Calculated properties

Q: What does PBE give for bilayer iridate Sr3Ir2O7 (space group Ccce) (remark: doubtful)?
A: The density of states within about 0.4 eV of the Fermi level is 0.525 states/eV per atom.

Q: What does PBEsol give for Ta2NbPO10 (space group Pmm2)?
A: The lattice constant a is 3.647 Å, the lattice constant b is 7.245 Å, the lattice constant c is 6.033 Å, the density is 6.726 g/cm³ and the mean distance to the nearest neighbour is 1.802 Å.

In experiments on AlN (P63mc), the electronic permittivity is 4.6 and the refractive index is 2.2 (wurtzite, 300 K).
Q: What does PBEsol give for wurtzite AlN (space group P63mc)?
A: The mean electronic relative permittivity is 4.610, the long-wavelength refractive index (mean over directions) is 2.147 and the birefringence (extraordinary less ordinary index) is 0.053.

Q: What does HSE06@PBE give for Hf2N2S (space group P63/mmc) (-4.5% biaxial strain in the (0001) plane, other dimensions held)?
A: The calculated smallest direct gap is 3.164 eV.